Calculated properties

With HSE06+D3(BJ), we obtain for Ta3 Te2 [I4/mmm] (remark: doubtful: it includes the strain energy of another functional's geometry) a formation enthalpy of -0.32 eV atom⁻¹.
Calculations on a (100)-oriented Ag1 Au2 surface [Cmcm] (8.2-Å-thick slab) with PBEsol yield a surface energy per unit area of 1.18 J m-2.
With r2SCAN, we obtain for Sr substituting for Ba in Ba2ThAg2Se5 [C2/m] (1 in 6) an energy of substitution of 0.39 eV.
With r2SCAN+rVV10, we obtain for a (110)-oriented F6 K1 Mn1 Rb1 surface [F$\bar{4}$3m] (11.8-Å-thick slab) (remark: doubtful: it includes the strain energy of another functional's geometry) a surface energy per unit area of 0.25 J m-2.
Calculations on a (10$\bar{1}$1)-oriented Cu2 Pd1 Sn4 surface [R$\bar{3}$m] (11.0-Å-thick slab) with rMS-RPBEl (remark: doubtful: it includes the strain energy of another functional's geometry) yield a surface energy per unit area of 0.68 J m-2.
With r2SCAN, we obtain for GaAl3PAs3 [P3m1] an a-axis length of 3.969 Å and a cell length c of 13.05 Å.
With r2SCAN+rVV10, we obtain for S incorporated on the O sublattice in As1 Ba2 O6 Sc1 [Fm$\bar{3}$m] (1 in every 24 substituted) an energy of substitution of 4.49 eV.
With r2SCAN+rVV10, we obtain for a neutral N vacancy (site 6 of 8) in ordered In$_{0.5}$Ga$_{0.125}$Al$_{0.375}$N [Cm] (32-atom cell, μ$_i$ = μ$_i$(pure element)) an energy of formation of 2.11 eV.
Calculations on ordered Sr$_{0.5}$Ca$_{0.5}$Ir$_2$In$_2$ [Cmmm] with rev-vdW-DF2 yield a cell volume per atom of 22.2 Å3/atom.
Calculations on Ag1 Au11 Nb4 [Cm] (dopants on mutually distant sites) with r2SCAN yield a shortest Ag···Ag pair distance d$_{min}$ of 5.015 Å.
Calculations on Ba1 Co1 Si1 [P4/nmm] with MACE-MPA-0 (machine-learned potential) yield a cell volume per atom of 27.4 Å3/atom.
With BLYP, we obtain for BaIrRhGa5 [C2/m] (remark: doubtful: it includes the strain energy of another functional's geometry) a formation enthalpy of -0.48 eV atom⁻¹.